Computed values

Dicarbonyl(cyclopentadienyl)(ethyl)ruthenium adsorbed on a full inhibitor layer of acetic acid (bound by AcOH + OH* → C2H3O2* + H2O; 3.4 per nm²) on non-crystalline SiO2 with 4.1 surface OH groups per square nanometer (1.45 nm² periodic slab, gas held at 10 Pa) was studied in transition-state theory on rev-vdW-DF2//r2SCAN+rVV10 (remark: not checked against measurements; one patch of a glass that a learned potential made; the slab has a lower form; with estimated vibrations), where its log10 of the equilibrium site occupancy (fraction of sites) by the intact molecule at 250 °C, neglecting reactions equals -8.6. RuO4 adsorbed on a full inhibitor layer of octylphosphonic acid (bound by OctPO3H2 → PC8H18O3* + ½ H2; 5.0 per nm²) on bare TiN(100) slab (1.78 nm² surface unit cell) was studied in r2SCAN+rVV10 (remark: not checked against measurements; its electronic state is in doubt), where its adsorption energy for molecular (undissociated) adsorption, negative if favourable equals -5.19 eV. Within optB88-vdW//r2SCAN+rVV10, the reaction C7H18NSi* + H2 → SiMe3(NEt2) + H* at a full inhibitor layer of (diethylamino)trimethylsilane (bound by SiMe3(NEt2) → SiC7H18N* + ½ H2; 1.9 per nm²) on clean Ru(0001) surface (1.57 nm² surface unit cell) (remark: r2SCAN+rVV10 missed its lab check on layers' densities and losses; the saddle covers only part of the step) is found to have an E_TS relative to the separated reactants of 0.09 eV and a largest step barrier relative to a minimum on the path of 0.86 eV. Within transition-state theory on optB88-vdW//r2SCAN+rVV10, bis(ethylbenzene)molybdenum adsorbed on OH-terminated 4H-SiC(0001) (one OH per surface Si atom) (0.98 nm² periodic slab, gas held at 10 Pa) (remark: not checked against measurements; an electron probably moves on adsorption; on the hexagonally stacked one of this polytype's two terraces) is found to have a log10 of the equilibrium site occupancy (fraction of sites) by the intact molecule at 250 °C, neglecting reactions of -4.0. The reaction [C6H6N]H* + Ru(EtCp)2 → [C6H6N]Ru(EtCp)* + EtCpH (Ru(EtCp)2 = bis(ethylcyclopentadienyl)ruthenium) at a full inhibitor layer of aniline (bound by aniline → aniline*; 3.3 per nm²), less one molecule per cell, on amorphous HfO2 with 6.7 F per nm² (1.19 nm² cell) was studied in optB88-vdW//r2SCAN+rVV10 (remark: not checked against measurements; one patch of a glass that a learned potential made; other bonds change too; the slab has a lower form), where its ΔE, separated reactants → adsorbed products equals 0.75 eV and its net reaction energy with reactants and products at infinite separation equals 1.83 eV. Within r2SCAN+rVV10, tetrakis(dimethylamido)titanium adsorbed on amorphous-like RuO2 layer on Ru(0001) with 3.8 surface OH per nm² (modelling Ru's native oxide) (1.57 nm² surface unit cell) (remark: includes a change of the surface's moments; includes a rearrangement of the surface; one patch of a glass that a learned potential made) is found to have a d(Ti_ads–O_surf), shortest of 2.01 Å, a d(N_ads–Ru_surf), shortest of 2.05 Å, a percentage elongation of the most stretched Ti-N bond of the adsorbate of 12 % and a Bader charge of the adsorbate of 0.58 e. Within r2SCAN+rVV10, the reaction O-[C3H9Si]* + Hf(NMe2)4 → O-Hf(NMe2)3* + [C3H9Si]NMe2 (Hf(NMe2)4 = tetrakis(dimethylamido)hafnium) at a full inhibitor layer of (dimethylamino)trimethylsilane (bound by SiMe3(NMe2) + H* → SiC3H9* + C2H7N; 2.8 per nm²) on hydroxylated wurtzite ZnO(0001), with 5.6 bridging OH per nm² (1.44 nm² cell) (remark: not checked against measurements; a higher saddle may lie on the way; from a constrained structure, not a true saddle; the polar slab has an unscreened field) is found to have an E_TS relative to the separated reactants of 2.36 eV and an activation barrier from the adsorbed state of 2.92 eV. Within ωB97M-V//r2SCAN+rVV10, H2 adsorbed on amorphous Si3N4 with 4.3 NH2 and 4.3 NH per nm², carrying the product of Ru(PhEt)(Et-chd) → Ru(PhEt)* + Et-chd (1.16 nm² surface unit cell) (remark: not checked against measurements; includes a rearrangement of the surface; one patch of a glass that a learned potential made; the precursor's own reaction is doubtful; the reference surface relaxed to a lower form; the slab has a lower form) is found to have an adsorption energy for molecular (undissociated) adsorption, negative if favourable of -0.22 eV. Within transition-state theory on HSE06-D3(BJ)//r2SCAN+rVV10, the reaction O-H* + Ru(EtCp)(dmpd) → O-Ru(dmpd)* + EtCpH (Ru(EtCp)(dmpd) = (2,4-dimethylpentadienyl)(ethylcyclopentadienyl)ruthenium) on non-crystalline Al2O3 with 7.2 surface OH groups per square nanometer (1.11 nm² periodic slab, gas held at 10 Pa) (remark: r2SCAN+rVV10 missed its lab check on sticking probabilities; crowded by its periodic images; one patch of a glass that a learned potential made; the slab has a lower form) is found to have a lg(r_net / s⁻¹) per site, competing pathways excluded, T = 150 °C of -14.9, a lg(r_net / s⁻¹) per site, competing pathways excluded, T = 250 °C of -10.6, a lg(r_net / s⁻¹) per site, competing pathways excluded, T = 350 °C of -8.2 and a lg(r_net / s⁻¹) per site, competing pathways excluded, T = 450 °C of -6.6. The reaction HfCp(NMe2)3 → Hf(C5H5)(NMe2)2* + NMe2* (HfCp(NMe2)3 = (cyclopentadienyl)tris(dimethylamido)hafnium) on bare cubic TaN(100), distorted (1.54 nm² cell) was studied in r2SCAN+rVV10 (remark: this method missed its lab check on barriers; a structure isn't fully relaxed; includes a rearrangement of the surface; the ideal slab's distortion is peculiar to this cell), where its activation barrier from the adsorbed state equals 0.59 eV. MoCl5 adsorbed on a full inhibitor layer of butanethiol (bound by BuSH + OH* → C4H9S* + H2O; 5.8 per nm²) on (0001)-oriented hexagonal La2O3 with a hydroxyl-terminated surface carrying 10.0 OH sites per nm² (1.20 nm² surface unit cell) was studied in HSE06-D3(BJ)//r2SCAN+rVV10 (remark: not checked against measurements; its electronic state is in doubt; the slab has a lower form; the surface has many forms, and lower ones may exist), where its adsorption energy for molecular (undissociated) adsorption, negative if favourable equals -0.46 eV. The reaction [C4H9S]* + Hf(OiPr)4 → OiPr* + [C4H9S]Hf(OiPr)3 (Hf(OiPr)4 = tetraisopropoxohafnium) at a full inhibitor layer of butanethiol (bound by BuSH → C4H9S* + ½ H2; 6.1 per nm²) on bare W(110) (1.48 nm² cell, gas at 10 Pa) was studied in transition-state theory on r2SCAN+rVV10 (remark: not checked against measurements; a surface atom is drawn up, over an unknown barrier; an inhibitor lifts off the surface, over an unknown barrier; from a constrained structure, not a true saddle; the final products' energy is unknown; with estimated vibrations), where its lg(r_net / s⁻¹) per site, competing pathways excluded, T = 150 °C equals -113.0, its lg(r_net / s⁻¹) per site, competing pathways excluded, T = 250 °C equals -92.5 and its lg(r_net / s⁻¹) per site, competing pathways excluded, T = 350 °C equals -78.6. HfCl4 adsorbed on a full inhibitor layer of 1,3-diisopropylimidazol-2-ylidene (bound by IiPr → IiPr*; 1.3 per nm²), less one molecule per cell, on bare Cu(111) (1.48 nm² cell) was studied in transition-state theory on rev-vdW-DF2//r2SCAN+rVV10 (remark: not checked against measurements; with estimated vibrations), where its Arrhenius E_a for molecular desorption at 250 °C equals 1.05 eV, its log10 of the rate constant for non-dissociative desorption in s⁻¹ at 150 °C equals 4.4, its log10 of the rate constant for non-dissociative desorption in s⁻¹ at 250 °C equals 6.8 and its log10 of the rate constant for non-dissociative desorption in s⁻¹ at 350 °C equals 8.4. The initial uptake of Mo(CO)6 with no inhibitor on bare TiC(100) vs. amorphous SiO2 (4.1 OH nm⁻²) (precursor pressure of 10 Pa) was studied in transition-state theory on optB88-vdW//r2SCAN+rVV10 (no better than guessing on published processes) (remark: r2SCAN+rVV10 missed its lab check on sticking probabilities; first steps on ideal surfaces, not a film's selectivity; one patch of a glass that a learned potential made; the limits are for a further step that takes 1 s or no time; the slab has a lower form; this approach missed its lab check on selectivity; uptake on TiC(100) may be too low), where its lower bound on log10 of the TiC(100):SiO2 uptake-rate ratio at 150 °C equals 0.7, its lower bound on log10 of the TiC(100):SiO2 uptake-rate ratio at 250 °C equals -2.6, its lower bound on log10 of the TiC(100):SiO2 uptake-rate ratio at 350 °C equals -4.8, its upper-bound log10 uptake-rate ratio TiC(100)/SiO2 at 150 °C equals 6.3, its upper-bound log10 uptake-rate ratio TiC(100)/SiO2 at 250 °C equals 4.8 and its upper-bound log10 uptake-rate ratio TiC(100)/SiO2 at 350 °C equals 3.8. Mo(C6H6)2 adsorbed on non-crystalline TiO2 with 4.1 surface OH groups per square nanometer (1.46 nm² periodic slab, gas held at 10 Pa) was studied in transition-state theory on r2SCAN+rVV10 (remark: not checked against measurements; a structure isn't fully relaxed; an electron probably moves on adsorption; one patch of a glass that a learned potential made; the adsorbed molecule is an ion), where its log10 of the equilibrium site occupancy (fraction of sites) by the intact molecule at 250 °C, neglecting reactions equals -1.2. Within optB88-vdW//r2SCAN+rVV10, the reaction Ru(EtCp)2 → C14H17Ru* + H* (by C-H scission; Ru(EtCp)2 = bis(ethylcyclopentadienyl)ruthenium) at a full inhibitor layer of ethanol (bound by EtOH + OH* → C2H5O* + H2O; 3.4 per nm²) on native oxide of molybdenum, modeled as amorphous MoO3 with 4.1 OH per nm² (1.46 nm² surface unit cell) (remark: not checked against measurements; its electronic state is in doubt; may be too low, as electrons probably enter the slab's coarsely sampled conduction band; one patch of a glass that a learned potential made; the reference layer relaxed to a lower form) is found to have a ΔE, separated reactants → adsorbed products of -0.90 eV. Within transition-state theory on optB88-vdW//r2SCAN+rVV10, MoO2Cl2 adsorbed on a full inhibitor layer of butylphosphonic acid (bound by BuPO3H2 → PC4H10O3* + H*; 2.8 per nm²), less one molecule per cell, on wurtzite CoO(0001) with 5.7 bridging OH per nm² (a model of cobalt's native oxide) (1.40 nm² cell) (remark: not checked against measurements; this method nearly closes the oxide's gap; with estimated vibrations) is found to have an Arrhenius E_a for molecular desorption at 400 °C of 2.03 eV, a log10 of the rate constant for non-dissociative desorption in s⁻¹ at 250 °C of -1.8, a log10 of the rate constant for non-dissociative desorption in s⁻¹ at 400 °C of 2.5 and a log10 of the rate constant for non-dissociative desorption in s⁻¹ at 550 °C of 5.3. The reaction C4H10N* + H2 → BuNH2 + H* at a full inhibitor layer of butylamine (bound by BuNH2 → C4H10N* + ½ H2; 5.9 per nm²) on bare Mo(110) (1.54 nm² cell) was studied in optB88-vdW//r2SCAN+rVV10 (remark: r2SCAN+rVV10 missed its lab check on layers' densities and losses), where its ΔE, separated reactants → adsorbed products equals -0.18 eV, its net reaction energy with reactants and products at infinite separation equals 1.13 eV and its ΔE_des (gaseous product) equals 1.31 eV. The reaction O-H* + HfCl4 → O-HfCl3* + HCl at a full inhibitor layer of 3-hexyne (bound by hexyne + H* → C6H11*; 2.7 per nm²), less one molecule per cell, on amorphous WO3 with an OH density of 4.1 nm⁻², as a model of native W oxide (1.46 nm² surface unit cell) was studied in rev-vdW-DF2//r2SCAN+rVV10 (remark: not checked against measurements; one patch of a glass that a learned potential made), where its E_TS relative to the separated reactants equals -0.12 eV, its activation barrier from the adsorbed state equals 0.62 eV, its inhibitor-induced shift in transition-state energy (inhibited minus uninhibited surface, each at its best site) equals 0.49 eV and its net reaction energy with reactants and products at infinite separation equals 0.10 eV. Within transition-state theory on optB88-vdW//r2SCAN+rVV10, H2 adsorbed on a full inhibitor layer of acetic acid (bound by AcOH → C2H3O2* + H*; 3.2 per nm²) on clean C54-TiSi2(001) surface (1.57 nm² surface unit cell) (remark: r2SCAN+rVV10 missed its lab check on layers' densities and losses; the slab has a lower form) is found to have an Arrhenius E_a for molecular desorption at 250 °C of 0.04 eV, a log10 of the rate constant for non-dissociative desorption in s⁻¹ at 150 °C of 12.5, a log10 of the rate constant for non-dissociative desorption in s⁻¹ at 250 °C of 12.6, a log10 of the rate constant for non-dissociative desorption in s⁻¹ at 350 °C of 12.6 and a log10 of the rate constant for non-dissociative desorption in s⁻¹ at 450 °C of 12.7. The reaction Si-H* + MoOCl4 → Si-(MoOCl4·H)* on H/Si(110) (1 H on each first-layer Si) (1.25 nm² periodic slab, gas held at 10 Pa) was studied in transition-state theory on rev-vdW-DF2//r2SCAN+rVV10 (remark: this method missed its lab check on sticking probabilities; an electron probably moves on adsorption; the path was followed in a higher electronic state; with estimated vibrations), where its log10 of the rate constant from the adsorbed state in s⁻¹ at 250 °C equals 3.8. Within transition-state theory on optB88-vdW//r2SCAN+rVV10 (no better than guessing on published processes), the initial uptake of bis(ethylcyclopentadienyl)ruthenium with no inhibitor on bare Ru(0001) versus hydroxylated monoclinic HfO2(-111), with 2.3 terminal OH and 2.3 bridging OH per nm² (precursor pressure of 10 Pa) (remark: r2SCAN+rVV10 missed its lab check on sticking probabilities; first steps on ideal surfaces, not a film's selectivity; this approach missed its lab check on selectivity; uptake on Ru(0001) may be too high; uptake on crystalline HfO2 may be too high) is found to have a log10 of the uptake rate on Ru(0001) over that on crystalline HfO2 (150 °C) of 16.4, a log10 of the uptake rate on Ru(0001) over that on crystalline HfO2 (250 °C) of 13.1 and a log10 of the uptake rate on Ru(0001) over that on crystalline HfO2 (350 °C) of 11.1. The reaction Ge-H* + MoCl5 → Ge-MoCl4* + HCl at a full inhibitor layer of (dimethylamino)trimethylsilane (bound by SiMe3(NMe2) + H* → SiC3H9* + C2H7N; 3.3 per nm²), less one molecule per cell, on Si0.5Ge0.5(100), with OH on each dimer's Si and H on its Ge, on alternate sides of the row (1.22 nm² cell, gas at 10 Pa) was studied in transition-state theory on optB88-vdW//r2SCAN+rVV10 (remark: not checked against measurements; an electron may have moved between the precursor and the surface; from a constrained structure, not a true saddle; one random arrangement of the alloy; with estimated vibrations), where its log10 of the rate constant from the adsorbed state in s⁻¹ at 400 °C equals -1.3. Within r2SCAN+rVV10, the reaction MoOCl3* + H2 → MoHCl3(OH)* on Cu2O(100) with 5.6 bridging OH per nm² (a model of copper's native oxide), carrying the product of O-H* + MoOCl4 → O-MoOCl3* + HCl (1.43 nm² cell) (remark: the precursor's own reaction is doubtful) is found to have a QTAIM charge of the reacting Mo atom at the transition state of 2.23 e and a QTAIM charge of the reacting O atom at the transition state of -0.89 e.